{"formula": "MoW2Ta(010) surface", "sg": "Immm", "case": "6.7 Å thick film", "xc": "DFT-LDA", "remark": "doubtful: it includes the strain energy of another functional's geometry", "E_surf [J m-2]": 3.7}
{"formula": "Mg6ZnIn2", "sg": "P-62m", "case": "(10-10) surface, 14.0 Å film", "xc": "mBEEF", "remark": "doubtful: it includes the strain energy of another functional's geometry", "E_surf [J m-2]": 0.7}